{"compound": "U3O8 (uranium oxide)", "space_group": "P-62m", "expt.": "U3O8 (Amm2): density = 8.38 g/cm³", "method": "r2SCAN", "density [g/cm^3]": 8.44, "E_coh per atom [eV per atom]": 6.99, "Fermi-level density of states [per eV per atom]": 0.52}
{"compound": "Br1 Cl5 Pt3", "space_group": "P21", "method": "r²SCAN+rVV10", "density [g/cm^3]": 6.66, "E_coh per atom [eV per atom]": 3.43}
{"compound": "LaAl2Ge2 (lanthanum aluminum germanide)", "space_group": "R-3m", "method": "PBE", "density [g/cm^3]": 4.72, "energy relative to competing phases [meV per atom]": 31, "E_coh per atom [eV per atom]": 4.16, "Fermi-level density of states [per eV per atom]": 0.19}
{"compound": "CsNaHfCl6 (cesium sodium hafnium chloride)", "space_group": "F-43m", "method": "r²SCAN+rVV10", "density [g/cm^3]": 3.25, "energy relative to competing phases [meV per atom]": 49, "E_coh per atom [eV per atom]": 4.09}
{"compound": "Co3GaSnS2", "space_group": "R-3m", "method": "PBE", "density [g/cm^3]": 6.84, "energy relative to competing phases [meV per atom]": 22, "E_coh per atom [eV per atom]": 4.21, "Fermi-level density of states [per eV per atom]": 0.13}
{"compound": "B2 Mn1 O6 Sn1", "space_group": "R-3", "expt.": "density = 4.78 g/cm³ (tusionite, dolomite type, calculated from cell, X-ray)", "method": "r²SCAN+U", "density [g/cm^3]": 4.77, "energy relative to competing phases [meV per atom]": -22}
{"compound": "CsAgMg2Te3", "space_group": "Ama2", "method": "r²SCAN+rVV10", "density [g/cm^3]": 4.49, "E_coh per atom [eV per atom]": 3.03}
{"compound": "MgCoB (magnesium cobalt boride)", "space_group": "P4/nmm", "method": "PBEsol", "density [g/cm^3]": 4.55, "Fermi-level density of states [per eV per atom]": 0.21}
{"compound": "Cr1 H3 O3", "space_group": "P1", "expt.": "Cr1 H3 O3 (amorphous): density = 2.9 g/cm³", "method": "r²SCAN+rVV10", "density [g/cm^3]": 3.14, "energy relative to competing phases [meV per atom]": 21, "E_coh per atom [eV per atom]": 4.33}
{"compound": "Mg2NiH6 (magnesium nickel hydride)", "space_group": "I4/mmm", "method": "r2SCAN", "density [g/cm^3]": 2.91, "energy relative to competing phases [meV per atom]": 69, "E_coh per atom [eV per atom]": 2.62, "Fermi-level density of states [per eV per atom]": 0.06}
{"compound": "Cu2 Ge1 K2 S4", "space_group": "P2/c", "method": "r²SCAN+rVV10", "density [g/cm^3]": 3.57, "energy relative to competing phases [meV per atom]": 1, "E_coh per atom [eV per atom]": 3.77}
{"compound": "Ge1 Ta2 Te4", "space_group": "P2/m", "method": "r²SCAN+rVV10", "density [g/cm^3]": 8.55, "energy relative to competing phases [meV per atom]": 50, "E_coh per atom [eV per atom]": 4.77, "Fermi-level density of states [per eV per atom]": 0.20}
{"compound": "Cu1 Er2 Ge4 O12", "space_group": "P-1", "method": "PBE", "density [g/cm^3]": 5.69, "energy relative to competing phases [meV per atom]": 8}
{"compound": "Cl3 Mo1 S2", "space_group": "P-1", "method": "r²SCAN+U+rVV10", "density [g/cm^3]": 3.25, "energy relative to competing phases [meV per atom]": 225}
{"compound": "As1 Ga3 Te4 Zn1", "space_group": "P1", "method": "r2SCAN", "density [g/cm^3]": 5.50, "energy relative to competing phases [meV per atom]": 12, "E_coh per atom [eV per atom]": 2.89}
{"compound": "CsCu3Se3", "space_group": "Pm-3n", "method": "r²SCAN+rVV10", "density [g/cm^3]": 5.95, "E_coh per atom [eV per atom]": 3.59, "Fermi-level density of states [per eV per atom]": 0.643}